compound	symmetry	case	method	remark	result
monoclinic Pt2S2SeTe	P2_1/m	chlorine-on-sulfur substitution (Cl_S) (site 1 of 2), 1 in 8	r2SCAN+D3(BJ)	-	lattice constant a 5.296 Å; lattice constant b 3.725 Å; lattice constant c 12.87 Å; mean distance from the doped site to its 3 nearest neighbours 2.579 Å; change in volume per atom -0.265 %
trigonal Bi2SbSe3	P-3m1	-	r2SCAN+D3(BJ)	-	lattice constant a 4.173 Å; lattice constant c 23.39 Å
Cs3BAs2	C2/c	-	HSE	-	volume 40.1 Å³ per atom
GdCrO4	-	(110) film, about 10 Å thick, with S for the outermost O	GGA-PBEsol	-	net moment 1.33 μB per atom
hexagonal BaPtTe	P6_3/mmc	neutral platinum vacancy defect (Vac_Pt), 24-atom cell, from the pure elements	r²SCAN	-	defect formation energy 0.01 eV
tetragonal AgSr4	I4/m	-	r2SCAN+D3(BJ)-ATM+SOC	doubtful: it includes the strain energy of another functional's geometry	energy of formation -0.06 eV per atom
Cu3N	Pm-3m	Na substituting for Cu, 1 in 24	DFT-LDA	doubtful: it includes the strain energy of another functional's geometry	substitution energy -0.35 eV
AlFe3Ge	-	slab cut parallel to the (10-11) plane, about 8 Å thick (on the ordered crystal's own axes)	r²SCAN	-	net moment 1.39 μB per atom
Mg3La4Co2	P2/m	(110) surface, 9.9 Å film	HSE03	-	density of states within about 0.2 eV of the Fermi level 0.748 states/eV per atom
tetragonal Pd3Ta2	I4/mmm	-	r2SCAN+SOC	doubtful: it includes the strain energy of another functional's geometry	energy of formation -0.31 eV per atom
tetragonal CrGaPt6	P4/mmm	tin-on-gallium substitution (Sn_Ga), 1 in 4	GGA-PBEsol	-	density of states within about 0.4 eV of the Fermi level 0.916 states/eV per atom; spin polarisation near the Fermi level 45.95 %; net spin moment of the cell 10.01 μB; largest spin moment on one atom 2.604 μB
ScAgV2O7	C2	neutral O vacancy (site 3 of 4), 33-atom cell	GGA-PBEsol	-	largest shift of a host atom 0.966 Å
La14AlSn	P4/mmm	neutral He interstitial, 32-atom cell	r2SCAN+SOC	-	density of states within about 0.4 eV of the Fermi level 1.232 states/eV per atom
trigonal Al3As2GaSb2	P3m1	(11-20)-oriented surface, 4.2 Å film	GGA-PBEsol	-	surface energy 0.50 J/m²
RaIrPtSe6	P312	-	GGA-PBEsol	-	energy of formation -0.43 eV per atom
monoclinic S5Sc2SeZr2	Pm	-	r²SCAN	-	transverse speed of sound in a polycrystal 3.200 km/s; elastic Debye temperature 372.9 K